Calculated properties

Within r²SCAN, BaMg5Ag2 (Immm) is found to have a d_NN(Mg–Ag) of 2.70 Å and a d_NN(Ba–Ag) of 3.53 Å.